First-principles data

When C migration by the interstitial mechanism in ZrSiO4 (I41/amd) (path: the lowest for long-range travel along one line, charge -2) is calculated with DFT (PBEsol) (remark: a rival form or path lies close; not checked against measurements), the lowest principal value of the migration dipole tensor, P_saddle − ⟨P_ground⟩ with the ground state averaged over its orientations (positive when it dilates the lattice) is -21.9 eV, the intermediate principal component of the activation elastic dipole, saddle point minus orientation-averaged ground state (positive if it expands the crystal) is -8.2 eV and the highest principal value of the activation elastic dipole tensor (saddle point minus orientation-averaged ground state, positive for expansion) is -1.4 eV.

We ran DFT (r2SCAN) on migration of the silicon interstitial in fluorite CaF2 (path: the lowest for long-range travel, charge 0) (remark: a rival form or path lies close; not checked against measurements) and found that its lowest principal value of the migration dipole tensor, P_saddle − ⟨P_ground⟩ with the ground state averaged over its orientations (positive when it dilates the lattice) is -4.8 eV, its intermediate principal component of the activation elastic dipole, saddle point minus orientation-averaged ground state (positive if it expands the crystal) is -2.1 eV and its highest principal value of the activation elastic dipole tensor (saddle point minus orientation-averaged ground state, positive for expansion) is 7.6 eV.

When migration of the zinc interstitial in AlAs (path: the lowest for long-range travel, charge 0) is calculated with DFT (PBEsol) (remark: a rival form or path lies close; not checked against measurements), the lowest principal value of the migration dipole tensor, P_saddle − ⟨P_ground⟩ with the ground state averaged over its orientations (positive when it dilates the lattice) is -6.3 eV, the intermediate principal component of the activation elastic dipole, saddle point minus orientation-averaged ground state (positive if it expands the crystal) is 5.1 eV and the highest principal value of the activation elastic dipole tensor (saddle point minus orientation-averaged ground state, positive for expansion) is 5.1 eV.

When migration of the helium interstitial in sinoite (Si2N2O) (path: the lowest for long-range travel along one line, charge 0) is calculated with DFT (PBEsol) (remark: not checked against measurements), the lowest principal value of the migration dipole tensor, P_saddle − ⟨P_ground⟩ with the ground state averaged over its orientations (positive when it dilates the lattice) is -0.4 eV, the intermediate principal component of the activation elastic dipole, saddle point minus orientation-averaged ground state (positive if it expands the crystal) is 0.1 eV and the highest principal value of the activation elastic dipole tensor (saddle point minus orientation-averaged ground state, positive for expansion) is 3.0 eV.

We ran hybrid DFT (HSE06) on He migration by the interstitial mechanism in HfSiO4 (I41/amd) (path: the lowest for long-range travel along one line, charge 0) (remark: not checked against measurements) and found that its lowest principal value of the migration dipole tensor, P_saddle − ⟨P_ground⟩ with the ground state averaged over its orientations (positive when it dilates the lattice) is -1.0 eV, its intermediate principal component of the activation elastic dipole, saddle point minus orientation-averaged ground state (positive if it expands the crystal) is -0.1 eV and its highest principal value of the activation elastic dipole tensor (saddle point minus orientation-averaged ground state, positive for expansion) is 2.0 eV.

When Ti migration by the interstitial mechanism in cubic Sc2O3 (Ia-3) (path: the lowest for long-range travel, charge +2) is calculated with DFT (PBEsol) (remark: the supercell may bias an open shell's anisotropy; not checked against measurements), the lowest principal value of the migration dipole tensor, P_saddle − ⟨P_ground⟩ with the ground state averaged over its orientations (positive when it dilates the lattice) is -10.5 eV, the intermediate principal component of the activation elastic dipole, saddle point minus orientation-averaged ground state (positive if it expands the crystal) is 2.0 eV and the highest principal value of the activation elastic dipole tensor (saddle point minus orientation-averaged ground state, positive for expansion) is 16.1 eV.

We ran DFT (r2SCAN) on Pd migration by the interstitial mechanism in Cu2O (Pn-3m) (path: the lowest for long-range travel, charge 0) (remark: a rival form or path lies close; not checked against measurements) and found that its lowest principal value of the migration dipole tensor, P_saddle − ⟨P_ground⟩ with the ground state averaged over its orientations (positive when it dilates the lattice) is -3.5 eV, its intermediate principal component of the activation elastic dipole, saddle point minus orientation-averaged ground state (positive if it expands the crystal) is -2.8 eV and its highest principal value of the activation elastic dipole tensor (saddle point minus orientation-averaged ground state, positive for expansion) is 4.2 eV.

When migration of the platinum interstitial in CuAu-I ordered InGaAs2 (an ordered alloy, path: the lowest for long-range travel, charge 0) is calculated with DFT (r2SCAN) (remark: a rival form or path lies close; not checked against measurements), the lowest principal value of the migration dipole tensor, P_saddle − ⟨P_ground⟩ with the ground state averaged over its orientations (positive when it dilates the lattice) is -4.2 eV, the intermediate principal component of the activation elastic dipole, saddle point minus orientation-averaged ground state (positive if it expands the crystal) is -0.4 eV and the highest principal value of the activation elastic dipole tensor (saddle point minus orientation-averaged ground state, positive for expansion) is 3.7 eV.

When migration of the calcium interstitial in cubic Y2O3 (No. 206) (path: the lowest for long-range travel, charge +2) is calculated with DFT (PBEsol) (remark: not checked against measurements), the lowest principal value of the migration dipole tensor, P_saddle − ⟨P_ground⟩ with the ground state averaged over its orientations (positive when it dilates the lattice) is -4.5 eV, the intermediate principal component of the activation elastic dipole, saddle point minus orientation-averaged ground state (positive if it expands the crystal) is 5.1 eV and the highest principal value of the activation elastic dipole tensor (saddle point minus orientation-averaged ground state, positive for expansion) is 14.8 eV.

We ran RPBE on diffusion of niobium-site tantalum via niobium vacancies in Nb (path: the lowest for long-range travel) (remark: an unconfirmed saddle; the same calculation in PBEsol missed its lab check) and found that its lowest principal value of the migration dipole tensor, P_saddle − ⟨P_ground⟩ with the ground state averaged over its orientations (positive when it dilates the lattice) is -6.4 eV, its intermediate principal component of the activation elastic dipole, saddle point minus orientation-averaged ground state (positive if it expands the crystal) is 2.9 eV and its highest principal value of the activation elastic dipole tensor (saddle point minus orientation-averaged ground state, positive for expansion) is 2.9 eV.

When Ni migration by the interstitial mechanism in alpha-quartz GeO2 (P3121) (path: the lowest for long-range travel along one line, charge +2) is calculated with DFT (r2SCAN) (remark: a rival form or path lies close; the supercell may bias an open shell's anisotropy; not checked against measurements), the lowest principal value of the migration dipole tensor, P_saddle − ⟨P_ground⟩ with the ground state averaged over its orientations (positive when it dilates the lattice) is -1.8 eV, the intermediate principal component of the activation elastic dipole, saddle point minus orientation-averaged ground state (positive if it expands the crystal) is -1.5 eV and the highest principal value of the activation elastic dipole tensor (saddle point minus orientation-averaged ground state, positive for expansion) is 3.2 eV.

When migration of the germanium interstitial in GaAs (path: the lowest for long-range travel, charge 0) is calculated with DFT (PBEsol) (remark: the same calculation in r2SCAN missed its lab check), the lowest principal value of the migration dipole tensor, P_saddle − ⟨P_ground⟩ with the ground state averaged over its orientations (positive when it dilates the lattice) is -5.5 eV, the intermediate principal component of the activation elastic dipole, saddle point minus orientation-averaged ground state (positive if it expands the crystal) is 0.3 eV and the highest principal value of the activation elastic dipole tensor (saddle point minus orientation-averaged ground state, positive for expansion) is 2.8 eV.

When diffusion of magnesium-site lithium via magnesium vacancies in MgO (path: the lowest for long-range travel, charge -3) is calculated with DFT (PBEsol) (remark: the pair may not be bound; a rival form or path lies close; not checked against measurements), the lowest principal value of the migration dipole tensor, P_saddle − ⟨P_ground⟩ with the ground state averaged over its orientations (positive when it dilates the lattice) is -0.3 eV, the intermediate principal component of the activation elastic dipole, saddle point minus orientation-averaged ground state (positive if it expands the crystal) is 4.2 eV and the highest principal value of the activation elastic dipole tensor (saddle point minus orientation-averaged ground state, positive for expansion) is 12.8 eV.

We ran hybrid DFT (HSE06) on migration of the tungsten interstitial in α-BeO (path: the lowest for long-range travel within one plane, charge +2) (remark: a rival form or path lies close; the supercell may bias an open shell's anisotropy; not checked against measurements) and found that its lowest principal value of the migration dipole tensor, P_saddle − ⟨P_ground⟩ with the ground state averaged over its orientations (positive when it dilates the lattice) is -7.5 eV, its intermediate principal component of the activation elastic dipole, saddle point minus orientation-averaged ground state (positive if it expands the crystal) is 2.0 eV and its highest principal value of the activation elastic dipole tensor (saddle point minus orientation-averaged ground state, positive for expansion) is 16.3 eV.

When diffusion of silver-site magnesium via silver vacancies in Ag (path: the lowest for long-range travel) is calculated with RPBE (remark: the same calculation in PBEsol missed its lab check), the lowest principal value of the migration dipole tensor, P_saddle − ⟨P_ground⟩ with the ground state averaged over its orientations (positive when it dilates the lattice) is 0.0 eV, the intermediate principal component of the activation elastic dipole, saddle point minus orientation-averaged ground state (positive if it expands the crystal) is 0.6 eV and the highest principal value of the activation elastic dipole tensor (saddle point minus orientation-averaged ground state, positive for expansion) is 4.8 eV.

We ran hybrid DFT (HSE06) on diffusion of carbon-site bismuth via carbon vacancies in diamond (C) (path: the lowest for long-range travel, charge -1) (remark: depends on the cell's size; the same calculation in r2SCAN missed its lab check) and found that its lowest principal value of the migration dipole tensor, P_saddle − ⟨P_ground⟩ with the ground state averaged over its orientations (positive when it dilates the lattice) is -32.0 eV, its intermediate principal component of the activation elastic dipole, saddle point minus orientation-averaged ground state (positive if it expands the crystal) is 30.8 eV and its highest principal value of the activation elastic dipole tensor (saddle point minus orientation-averaged ground state, positive for expansion) is 52.4 eV.

We ran DFT (r2SCAN) on diffusion of boron-site lanthanum via boron vacancies in c-BN (path: the lowest for long-range travel, charge -3) (remark: not checked against measurements) and found that its lowest principal value of the migration dipole tensor, P_saddle − ⟨P_ground⟩ with the ground state averaged over its orientations (positive when it dilates the lattice) is -18.9 eV, its intermediate principal component of the activation elastic dipole, saddle point minus orientation-averaged ground state (positive if it expands the crystal) is 1.4 eV and its highest principal value of the activation elastic dipole tensor (saddle point minus orientation-averaged ground state, positive for expansion) is 19.4 eV.

We ran hybrid DFT (HSE06) on diffusion of gallium-site scandium via gallium vacancies in GaP (path: the lowest for long-range travel, charge -3) (remark: a rival form or path lies close; not checked against measurements) and found that its lowest principal value of the migration dipole tensor, P_saddle − ⟨P_ground⟩ with the ground state averaged over its orientations (positive when it dilates the lattice) is -6.6 eV, its intermediate principal component of the activation elastic dipole, saddle point minus orientation-averaged ground state (positive if it expands the crystal) is 0.3 eV and its highest principal value of the activation elastic dipole tensor (saddle point minus orientation-averaged ground state, positive for expansion) is 3.9 eV.

We ran DFT (PBEsol) on migration of the beryllium interstitial in θ-Al2O3 (No. 12) (path: the lowest for long-range travel along one line, charge +2) (remark: a rival form or path lies close; not checked against measurements) and found that its lowest principal value of the migration dipole tensor, P_saddle − ⟨P_ground⟩ with the ground state averaged over its orientations (positive when it dilates the lattice) is -10.8 eV, its intermediate principal component of the activation elastic dipole, saddle point minus orientation-averaged ground state (positive if it expands the crystal) is -2.3 eV and its highest principal value of the activation elastic dipole tensor (saddle point minus orientation-averaged ground state, positive for expansion) is 13.6 eV.